Computed values

When the 1L MoTe₂/Ag(100) interface is calculated with r2SCAN+rVV10 with HSE06 band edges (remark: this method failed a lab check: a barrier's change between two contacts, against spectra), the electron injection barrier is 0.46 eV and the hole injection barrier is 0.916 eV.
When Zr₃AlN(001) on a RbLuS₂(0001) substrate is calculated with r2SCAN+rVV10 with HSE06 band edges (remark: this method failed a lab check: a barrier's change between two metals on one substrate), the electron injection barrier is 2.98 eV and the hole injection barrier is 0.26 eV.
We ran r2SCAN with HSE06 band edges on a Sr/CdZnTe₂(001) Schottky contact (remark: this method failed a lab check: a barrier's change between two contacts on one III–V crystal; this method failed a lab check: a barrier's change between two nitrides or other such compounds on Si or Ge) and found that its electron injection barrier is -0.20 eV and its hole injection barrier is 1.68 eV.
We ran r2SCAN with HSE06 band edges on Pt2Si on diamond(110) (remark: this method failed its lab check) and found that its electron injection barrier is 4.07 eV and its hole injection barrier is 1.22 eV.
When amorphous Si0.6Sn0.4O2 on GaN is calculated with r2SCAN with hybrid band edges (remark: a learned potential made the glass; this method failed a lab check: barrier for electrons), the electron barrier height is 0.167 eV.
When YSe(100) on a ZrOS(100) substrate is calculated with r2SCAN+rVV10 with HSE06 band edges (remark: this method failed a lab check: a barrier's change between two metals on one substrate), the electron injection barrier is 0.54 eV and the hole injection barrier is 2.94 eV.
When Re(0001)/KBr(110) is calculated with r2SCAN+rVV10 with HSE06 band edges, the electron injection barrier is 2.15 eV.
We ran r2SCAN+rVV10 with HSE06 band edges on I4/mcm Zr2Ni(211) on P-3m1 La2O2S(0001) (remark: this method failed a lab check: a barrier's change between two metals on one substrate) and found that its electron injection barrier is 0.65 eV and its hole injection barrier is 3.44 eV.
When Mo(110)/SnO₂(101) is calculated with r2SCAN+rVV10 with HSE06 band edges (remark: the interface didn't stay intact), the electron injection barrier is -0.25 eV.
We ran r2SCAN with HSE06 band edges on a Mo₃P/GaSb(110) Schottky contact (remark: this method failed its lab check) and found that its electron injection barrier is 0.39 eV and its hole injection barrier is 0.15 eV.
When Ni₃Si(100) on a MoO₃(100) substrate is calculated with r2SCAN+rVV10 with HSE06 band edges (remark: this method failed a lab check: a barrier's change between two metals on one substrate), the electron injection barrier is 0.22 eV and the hole injection barrier is 2.98 eV.
When a WGe₂/H-terminated diamond(100) Schottky contact is calculated with r2SCAN with HSE06 band edges (remark: this method failed its lab check), the electron injection barrier is 4.95 eV and the hole injection barrier is 0.35 eV.
When RhPb2 on c-BN(001) is calculated with r2SCAN with HSE06 band edges (remark: this method failed its lab check), the electron injection barrier is 2.47 eV and the hole injection barrier is 3.32 eV.
When N in place of O at the interface of Pt(110) on β-Ga2O3(100) (1.89×10¹⁴ per cm²) is calculated with r2SCAN meta-GGA (remark: a nearly equal site gives another shift; an idealized interface; this method failed its lab check on Si and Ge), the electron injection barrier at the contact is 1.01 eV and the SBH for holes is 2.01 eV.
We ran r2SCAN+rVV10 with HSE06 band edges on K(110) on a Sc₂Se₃(001) substrate (remark: this method failed a lab check: a barrier's change between two metals on one substrate) and found that its electron injection barrier is 0.17 eV and its hole injection barrier is 1.08 eV.
We ran r2SCAN+rVV10 with HSE06 band edges on CuAu(101)/WO₃(010) and found that its electron injection barrier is 0.09 eV.